First-principles data

| Formula | Space group | System | Method | Result |
|---|---|---|---|---|
| C10H10FeN4O10 | P-1 | at 3 GPa | PBEsol+DMFT | largest persistent d-electron local moment in the paramagnet 3.853 μ_B; largest instantaneous d-shell magnetic moment 3.875 μ_B |
| orthorhombic AgNiIr2Co2 | Amm2 | - | PBEsol+DMFT | largest persistent d-electron local moment in the paramagnet 0.901 μ_B; largest instantaneous d-shell magnetic moment 1.675 μ_B; QP mass enhancement 1.853 |
| orthorhombic PtFeMnTi | Pmmm | - | PBEsol+DMFT | largest persistent d-electron local moment in the paramagnet 3.143 μ_B; largest instantaneous d-shell magnetic moment 3.394 μ_B |
| TiCo4Cu | F-43m | - | PBEsol+DMFT | largest persistent d-electron local moment in the paramagnet 0.466 μ_B; largest instantaneous d-shell magnetic moment 1.622 μ_B; QP mass enhancement 1.786 |
| tetragonal PtCo2Fe4Mn | I4/mmm | - | PBEsol+DMFT | largest persistent d-electron local moment in the paramagnet 2.970 μ_B; largest instantaneous d-shell magnetic moment 3.305 μ_B |
| tetragonal MoCs2Br5I | I4mm | -2.25% biaxial strain in the (001) plane | PBEsol+DMFT | largest persistent d-electron local moment in the paramagnet 1.907 μ_B; largest instantaneous d-shell magnetic moment 2.358 μ_B |
| VPd6In | P4/mmm | at 10 GPa | PBEsol+DMFT | largest persistent d-electron local moment in the paramagnet 0.971 μ_B; largest instantaneous d-shell magnetic moment 2.109 μ_B; QP mass enhancement 1.777 |
| rhombohedral Zn2SbTi3O8 | R-3m | - | PBEsol+DMFT | largest persistent d-electron local moment in the paramagnet 0.330 μ_B; largest instantaneous d-shell magnetic moment 1.341 μ_B; QP mass enhancement 1.595 |
| hexagonal Ni3Sb | P63/mmc | at 10 GPa | PBEsol+DMFT | largest persistent d-electron local moment in the paramagnet 0.080 μ_B; largest instantaneous d-shell magnetic moment 0.965 μ_B; QP mass enhancement 1.431 |
| Fe2KSe2 | I4/mmm | - | PBEsol+DMFT | largest persistent d-electron local moment in the paramagnet 2.625 μ_B; largest instantaneous d-shell magnetic moment 2.821 μ_B |
| orthorhombic AlFe3Mn4 | Immm | - | PBEsol+DMFT | largest persistent d-electron local moment in the paramagnet 2.155 μ_B; largest instantaneous d-shell magnetic moment 2.502 μ_B |
| rhombohedral Co4NiGe2 | R-3m | +0.75% biaxial strain in the (0001) plane | PBEsol+DMFT | largest persistent d-electron local moment in the paramagnet 0.323 μ_B; largest instantaneous d-shell magnetic moment 1.429 μ_B; QP mass enhancement 1.685 |
| D023 MnPd3 | I4/mmm | -1% biaxial strain in the (100) plane | PBEsol+DMFT | largest persistent d-electron local moment in the paramagnet 4.108 μ_B; largest instantaneous d-shell magnetic moment 4.186 μ_B |
| orthorhombic Cr2Ti2CN3 | Cmm2 | - | PBEsol+DMFT | largest persistent d-electron local moment in the paramagnet 2.479 μ_B; largest instantaneous d-shell magnetic moment 2.856 μ_B |
| trigonal Cr2S3Se | P3m1 | +0.5% biaxial strain in the (0001) plane | PBEsol+DMFT | largest persistent d-electron local moment in the paramagnet 0.137 μ_B; largest instantaneous d-shell magnetic moment 1.959 μ_B |
| tetragonal Ga2NiMgCa | P4/mmm | - | PBEsol+DMFT | largest persistent d-electron local moment in the paramagnet 0.034 μ_B; largest instantaneous d-shell magnetic moment 0.893 μ_B; QP mass enhancement 1.043 |
| FePt2Ni | P4/mmm | +4.5% shear strain between [110] and [001] | PBEsol+DMFT | largest persistent d-electron local moment in the paramagnet 2.818 μ_B; largest instantaneous d-shell magnetic moment 2.981 μ_B |
| cubic Mn2Sc | Fd-3m | on the lattice of ScOs2 | PBEsol+DMFT | largest persistent d-electron local moment in the paramagnet 2.080 μ_B; largest instantaneous d-shell magnetic moment 2.857 μ_B |
| β-Mn2V2O7 | C2/m | -0.8% biaxial strain in the (001) plane | PBEsol+DMFT | largest persistent d-electron local moment in the paramagnet 4.811 μ_B; largest instantaneous d-shell magnetic moment 4.831 μ_B |
| WC-type MoC | - | - | PBEsol+DMFT | largest persistent d-electron local moment in the paramagnet 0.009 μ_B; largest instantaneous d-shell magnetic moment 1.704 μ_B; QP mass enhancement 1.061 |
| cubic Zn4RuLu | F-43m | - | PBEsol+DMFT | largest persistent d-electron local moment in the paramagnet 0.192 μ_B; largest instantaneous d-shell magnetic moment 1.446 μ_B; QP mass enhancement 1.146 |
| tetragonal Al2Ni4La | I4/mmm | - | PBEsol+DMFT | largest persistent d-electron local moment in the paramagnet 0.076 μ_B; largest instantaneous d-shell magnetic moment 0.989 μ_B; QP mass enhancement 1.320 |
| orthorhombic GaIr4Mn3 | Pmmm | -2.4% biaxial strain in the (001) plane, other dimensions held | PBEsol+DMFT | largest persistent d-electron local moment in the paramagnet 2.414 μ_B; largest instantaneous d-shell magnetic moment 2.920 μ_B |
| ZrTaV4 | Pmma | - | PBEsol+DMFT | largest persistent d-electron local moment in the paramagnet 0.305 μ_B; largest instantaneous d-shell magnetic moment 1.910 μ_B; QP mass enhancement 1.201 |